DFT results

formula	symmetry	theory	optical dielectric constant (real part, 633 nm)	imaginary dielectric function ε2(633 nm)
Zr₆GeP₂	P6̄2m, hexagonal	r²SCAN	-6.1	30
NbMoB₃	Cmcm, orthorhombic	r²SCAN	-14	23
Ag₂ICl₂	Immm, orthorhombic	r²SCAN+rVV10	-3.7	1.6
Cu₆Au₅In	Cmmm, orthorhombic	r²SCAN	-12	4.6
W3GaAl3Ge2	C2	r²SCAN	13	17
NiRhO₂	Pmmm, orthorhombic	r²SCAN+U	6.5	5.8
Y2Sc2CSb2	I4/mmm	r²SCAN	5.5	8.1
AgAu₅Sn₆	C2/m, monoclinic	r²SCAN	-24	15
Ba₂Pd₄In₃Bi	P4̄m2, tetragonal	r²SCAN	-12	9.4
AgCu₂MnS₄	I4̄2m, tetragonal	r²SCAN	3.1	1.9
Sc3RhIn3Ge2	P-62m	r²SCAN	12	19
Ca₄InGe₃	Pmm2, orthorhombic	r²SCAN	9.9	14
Zr₂MnSi₂	P4/mbm, tetragonal	r²SCAN	3.9	18
Mg₂Ni₅GaB₂	P4/mbm, tetragonal	r²SCAN	-3.3	15
Ca₆Mg₅Sn	Cmmm, orthorhombic	r²SCAN	-7.8	13
LaRhGa	P4/nmm, tetragonal	r²SCAN	0.17	21
La₃Co₂Ga₃	C2/m, monoclinic	r²SCAN	-0.38	21
Pd3AgB	Pm-3m	r²SCAN	-8.9	32
ZrTaCu	P4/nmm, tetragonal	r²SCAN	6.1	23
Sr3Mg3Zn8	Immm	r²SCAN	-17	16
ZnIn₈Sn₂	C2/m, monoclinic	r²SCAN	-39	21
Cu₂PdTe₄	Imma, orthorhombic	r²SCAN	-5.8	14
Hf₂GaSi	P2₁/m, monoclinic	r²SCAN	7.0	19
LaY₂Al	P4/mmm, tetragonal	r²SCAN	-1.2	21